First-principles data

bare Cu(111) versus 4H-SiC(0001), with one H on each top Si atom, initial uptake of (cyclopentadienyl)tris(dimethylamido)hafnium with no inhibitor, partial pressure of the precursor: 10 Pa by transition-state theory on rev-vdW-DF2//r2SCAN+rVV10 (no better than guessing on published processes) (remark: this method missed its lab check on sticking probabilities; first steps on ideal surfaces, not a film's selectivity; this approach missed its lab check on selectivity; uptake on Cu(111) may be too high; uptake on H-terminated SiC is rough) → decadic logarithm of the precursor uptake rate on Cu(111) divided by that on H-terminated SiC at 150 °C 22.2, decadic logarithm of the precursor uptake rate on Cu(111) divided by that on H-terminated SiC at 250 °C 18.3, decadic logarithm of the precursor uptake rate on Cu(111) divided by that on H-terminated SiC at 350 °C 15.6